Simulation summary

Formula & Case & Functional & Remark & Isotropic hyperfine constant a$_{iso}$ of ¹³⁹La [MHz] & Anisotropic ¹³⁹La hyperfine coupling constant b (A∥ = a + 2b) [MHz] \\
\hline
hexagonal La$_2$O$_3$ & Ti$_{\mathrm{La}}$, charge 0, spin 1/2, about Cs symmetry, nucleus: La with 7 O at 2.34 to 2.73 Å, 3.42 Å from the atom with the most spin, mean of 2 alike & DD-PBE0 on HSE06 geometries & hardly checked against measurements for such a metal; the isotropic part lacks core polarization & 1.86 & -0.12 \\